First-principles data

1. RbScAu2Sb2 in P-3m1: r²SCAN+rVV10 electrons per atom (filled shells, Sb 5s) 1.7, band centre from the Fermi level (filled shells, Sb 5s) -9.65 eV, electrons per atom (filled shells, Sb 5p) 4.0, band centre from the Fermi level (filled shells, Sb 5p) -3.01 eV
2. tricopper silicide in Pmmm: DFT-r2SCAN electrons per atom (filled shells, Cu 3d) 9.7, band centre from the Fermi level (filled shells, Cu 3d) -3.56 eV, electrons per atom (filled shells, Si 3p) 3.2, band centre from the Fermi level (filled shells, Si 3p) -4.87 eV
3. La₄O₂Sn₃Sr₂ in I4/mmm: DFT-r2SCAN electrons per atom (filled shells, La 5d) 1.8, band centre from the Fermi level (filled shells, La 5d) -2.29 eV, electrons per atom (filled shells, La 4f) 0.2, band centre from the Fermi level (filled shells, La 4f) -2.11 eV, electrons per atom (filled shells, Sn 5s) 1.5, band centre from the Fermi level (filled shells, Sn 5s) -6.62 eV
4. AsPt₃V₁₂ in Pmmm: DFT-r2SCAN electrons per atom (filled shells, V 3d) 4.0, band centre from the Fermi level (filled shells, V 3d) -1.86 eV, electrons per atom (filled shells, Pt 5d) 8.7, band centre from the Fermi level (filled shells, Pt 5d) -4.96 eV, electrons per atom (filled shells, As 4s) 1.5, band centre from the Fermi level (filled shells, As 4s) -12.77 eV
5. BaLa₃O₁₂Ti₄ in P1: r²SCAN+U electrons per atom (filled shells, Ba 5p) 5.8, band centre from the valence band top (filled shells, Ba 5p) -12.97 eV, electrons per atom (filled shells, La 5d) 1.1, band centre from the valence band top (filled shells, La 5d) -5.36 eV, electrons per atom (filled shells, La 4f) 0.2, band centre from the valence band top (filled shells, La 4f) -4.36 eV
6. Sc2WRuC3 in Cm: DFT-r2SCAN electrons per atom (filled shells, Sc 3d) 1.8, band centre from the Fermi level (filled shells, Sc 3d) -2.85 eV, electrons per atom (filled shells, W 5d) 4.7, band centre from the Fermi level (filled shells, W 5d) -3.79 eV, electrons per atom (filled shells, Ru 4d) 7.0, band centre from the Fermi level (filled shells, Ru 4d) -3.45 eV
7. dihydrogen monoxide in C222₁: r²SCAN+rVV10 electrons per atom (filled shells, H 1s) 0.4, band centre from the valence band top (filled shells, H 1s) -6.20 eV, electrons per atom (filled shells, O 2p) 5.0, band centre from the valence band top (filled shells, O 2p) -2.98 eV
8. Cu₃Zr₂ in P4/nmm: DFT-r2SCAN electrons per atom (filled shells, Zr 4d) 3.3, band centre from the Fermi level (filled shells, Zr 4d) -2.07 eV, electrons per atom (filled shells, Cu 3d) 9.7, band centre from the Fermi level (filled shells, Cu 3d) -3.50 eV
9. Al₃Ni₄Ti in P4/mmm: DFT-r2SCAN electrons per atom (filled shells, Ti 3d) 2.9, band centre from the Fermi level (filled shells, Ti 3d) -2.69 eV, electrons per atom (filled shells, Ni 3d) 8.9, band centre from the Fermi level (filled shells, Ni 3d) -2.46 eV, electrons per atom (filled shells, Al 3p) 2.5, band centre from the Fermi level (filled shells, Al 3p) -4.18 eV
10. Ga₃Mg₂Pd in P6₃/mmc: DFT-r2SCAN electrons per atom (filled shells, Pd 4d) 9.3, band centre from the Fermi level (filled shells, Pd 4d) -3.97 eV, electrons per atom (filled shells, Ga 4s) 1.1, band centre from the Fermi level (filled shells, Ga 4s) -7.00 eV, electrons per atom (filled shells, Ga 4p) 2.7, band centre from the Fermi level (filled shells, Ga 4p) -3.91 eV
11. In₂NiPt₉ in P4/mmm: DFT-r2SCAN electrons per atom (filled shells, Ni 3d) 8.6, band centre from the Fermi level (filled shells, Ni 3d) -2.40 eV, electrons per atom (filled shells, Pt 5d) 9.0, band centre from the Fermi level (filled shells, Pt 5d) -3.29 eV, electrons per atom (filled shells, In 5s) 1.1, band centre from the Fermi level (filled shells, In 5s) -6.66 eV
12. Ni₄Sc₃Y in R-3m: DFT-r2SCAN electrons per atom (filled shells, Y 4d) 2.4, band centre from the Fermi level (filled shells, Y 4d) -2.21 eV, electrons per atom (filled shells, Sc 3d) 1.9, band centre from the Fermi level (filled shells, Sc 3d) -2.12 eV, electrons per atom (filled shells, Ni 3d) 8.9, band centre from the Fermi level (filled shells, Ni 3d) -1.99 eV
13. Y5SiSe4 in I4/m: DFT-r2SCAN electrons per atom (filled shells, Y 4d) 2.1, electrons per atom (filled shells, Si 3p) 3.2, band centre from the Fermi level (filled shells, Si 3p) -2.27 eV, electrons per atom (filled shells, Se 4p) 4.6, band centre from the Fermi level (filled shells, Se 4p) -5.03 eV
14. B₄Mn₃MoV₂ in Amm2: DFT-r2SCAN electrons per atom (filled shells, B 2p) 2.7, band centre from the Fermi level (filled shells, B 2p) -4.25 eV
15. BiSbSc₄Se₂ in P2/m: DFT-r2SCAN electrons per atom (filled shells, Sb 5s) 1.6, band centre from the Fermi level (filled shells, Sb 5s) -9.97 eV, electrons per atom (filled shells, Sb 5p) 4.0, band centre from the Fermi level (filled shells, Sb 5p) -3.02 eV, electrons per atom (filled shells, Se 4p) 4.8, band centre from the Fermi level (filled shells, Se 4p) -5.12 eV
16. C₁₀H₁₂N₄O₅S in P1: r²SCAN+rVV10 electrons per atom (filled shells, C 2p) 2.3, band centre from the valence band top (filled shells, C 2p) -5.97 eV, electrons per atom (filled shells, H 1s) 0.6, band centre from the valence band top (filled shells, H 1s) -6.23 eV, electrons per atom (filled shells, O 2p) 4.6, band centre from the valence band top (filled shells, O 2p) -4.04 eV
17. B₂La₂N₂NiRu in P-4m2: DFT-r2SCAN electrons per atom (filled shells, Ru 4d) 7.3, band centre from the Fermi level (filled shells, Ru 4d) -2.53 eV, electrons per atom (filled shells, B 2p) 2.1, band centre from the Fermi level (filled shells, B 2p) -4.19 eV, electrons per atom (filled shells, N 2p) 3.9, band centre from the Fermi level (filled shells, N 2p) -3.83 eV
18. SrCePd2Sn4 in Amm2: DFT-r2SCAN electrons per atom (filled shells, Ce 5d) 2.0, band centre from the Fermi level (filled shells, Ce 5d) -2.18 eV, electrons per atom (filled shells, Ce 4f) 1.2, band centre from the Fermi level (filled shells, Ce 4f) -0.62 eV, electrons per atom (filled shells, Pd 4d) 9.4, band centre from the Fermi level (filled shells, Pd 4d) -3.52 eV
19. CoCl₂·2H₂O in C2/m: r²SCAN+U+rVV10 electrons per atom (filled shells, Cl 3p) 5.6, band centre from the valence band top (filled shells, Cl 3p) -1.87 eV
20. BaCs₂O₄Sn in I-4: r²SCAN+rVV10 electrons per atom (filled shells, Sn 5p) 1.1, band centre from the valence band top (filled shells, Sn 5p) -2.16 eV, electrons per atom (filled shells, O 2p) 5.2, band centre from the valence band top (filled shells, O 2p) -0.96 eV
21. CaNi₂Zn₄ in I4/mmm: DFT-r2SCAN electrons per atom (filled shells, Ni 3d) 9.0, band centre from the Fermi level (filled shells, Ni 3d) -1.57 eV, electrons per atom (filled shells, Zn 3d) 10, band centre from the Fermi level (filled shells, Zn 3d) -7.47 eV
22. BaLaCoO4 in Cm: r²SCAN+U electrons per atom (filled shells, Ba 5p) 5.8, band centre from the Fermi level (filled shells, Ba 5p) -11.03 eV, electrons per atom (filled shells, La 5d) 1.2, band centre from the Fermi level (filled shells, La 5d) -3.07 eV, electrons per atom (filled shells, La 4f) 0.2, band centre from the Fermi level (filled shells, La 4f) -2.31 eV
23. Ag₂HfK₂Te₄ in C222: r²SCAN+rVV10 electrons per atom (filled shells, Te 5s) 1.8, band centre from the valence band top (filled shells, Te 5s) -10.85 eV, electrons per atom (filled shells, Te 5p) 4.7, band centre from the valence band top (filled shells, Te 5p) -2.24 eV
24. ordered Ba₀.₂₅Sr₀.₇₅Zn₂ in P3m1: DFT-r2SCAN electrons per atom (filled shells, Ba 5p) 6.0, band centre from the Fermi level (filled shells, Ba 5p) -13.88 eV, electrons per atom (filled shells, Zn 3d) 10, band centre from the Fermi level (filled shells, Zn 3d) -7.29 eV